Simulation summary

NbRh3 (Pm-3m), -3% biaxial strain in the (111) plane, other dimensions held by HSE -> lowest optical phonon at the zone centre (negative if imaginary) 161.7 cm⁻¹
Li2ScBO4 (I-4) by RPA@r2SCAN -> energy of formation -2.8 eV/atom
monoclinic LaGaAl (C2/m, #12) by HSE -> energy of formation -0.7 eV/atom
tetragonal TiAu3 (I4/mmm, #139) by r²SCAN -> resistivity from phonons at 300 K (in the basal plane) 35.02 μΩ cm, resistivity from phonons at 300 K (along c) 48.89 μΩ cm, electron-phonon coupling constant λ 0.578, electrons' mean free path at 300 K 3.336 nm